Simulation summary

hexagonal Ni$_{6}$Si$_{6}$Zr [P6/mmm]; BLYP; electronic density of states near the Fermi level (within about 0.4 eV) 0.586 states/eV per atom
monoclinic IrSi$_{8}$Ti$_{4}$W$_{3}$ [Pm], +3% uniaxial strain along [010]; PBEsol; electronic density of states near the Fermi level (within about 0.4 eV) 0.600 states/eV per atom; elastic strain energy 6.272 meV/atom; uniaxial tensile stress (negative in compression) 5.219 GPa
trigonal CGeSi$_{2}$ [P3m1], +0.75% uniaxial strain along [1-100]; rev-vdW-DF2; electronic density of states near the Fermi level (within about 0.4 eV) 0.222 states/eV per atom
monoclinic ordered Zr$_{0.25}$Ti$_{1.75}$N [Cm], +1% biaxial strain in the (001) plane; PBEsol; electronic density of states near the Fermi level (within about 0.4 eV) 0.527 states/eV per atom; elastic strain energy 2.439 meV/atom; mean biaxial stress (tension positive) 3.288 GPa